Simulation summary

Task: estimate the r2SCAN result for an O atom (bonded to 3 In; 2.82 Å from the defect) at interstitial H (charge -1; as a hydroxyl; nearest metals Ga at 2.4 Å, In at 2.7 Å, In at 2.8 Å, In at 2.8 Å and In at 3.2 Å) in amorphous In-Ga oxide (In:Ga = 2:1) (remark: not checked against measurements; a learned potential made the glass; it may ionize in a larger cell; metals trap two of the electrons, and in HSE06 such forms are almost never as stable as charge +1; without the cell's charged background, about 0.2 eV higher per unit of positive charge; with the core hole its sign may differ).
Answer: initial-state O 1s binding-energy shift (relative to its element's mean in the defect-free film) -0.42 eV and initial-state O 1s binding-energy shift (relative to the same atom without the defect) 0.18 eV

Task: estimate the r2SCAN result for an O atom (bonded to 1 In, 1 Ga and 2 Zn; 3.72 Å from the defect) at interstitial H (charge +1; as a hydroxyl; nearest metals Zn at 2.4 Å, Zn at 2.5 Å, Zn at 2.6 Å, Ga at 2.6 Å and In at 2.6 Å) in amorphous InGaZnO4 (cooled at 270 K/ps) (remark: not checked against measurements; a learned potential made the glass; without the cell's charged background, about 0.2 eV higher per unit of positive charge; with the core hole its sign may differ).
Answer: initial-state O 1s binding-energy shift (relative to its element's mean in the defect-free film) 0.47 eV and initial-state O 1s binding-energy shift (relative to the same atom without the defect) -0.10 eV